Within DFT (r2SCAN), trigonal Rh2Ti4S9 (rhodium titanium sulfide) (space group P-3c1, trigonal) is found to have a volume of 17.3 A^3/atom.
rhombohedral Zr (zirconium) (space group R-3m, rhombohedral) was studied in DFT (r2SCAN), where its elastic stiffness C11 equals 143 GPa, its elastic stiffness C12 equals 71.4 GPa, its elastic stiffness C13 equals 59.9 GPa, its elastic stiffness C33 equals 167 GPa, its elastic stiffness C44 equals 28.7 GPa and its elastic stiffness C14 equals 1.6 GPa.
Hf3PN6 (space group Cmc21) was studied in DFT (r2SCAN), where its Drude plasma energy ħΩ_p equals 2.60 eV, its √⟨v_F²⟩ equals 5.71 ×10⁵ m/s, its resistivity–mean free path product (ρλ) equals 44.0 ×10⁻¹⁶ Ω m², its ħω_p,min equals 0.39 eV, its ωp,max equals 4.47 eV and its ρλ product along the best axis equals 15.2 ×10⁻¹⁶ Ω m².
Within DFT (r2SCAN), hexagonal Zr6CrSi2 (zirconium chromium silicide) (space group P-62m, hexagonal) is found to have a ρλ along the worst axis of 31.0 ×10⁻¹⁶ Ω m².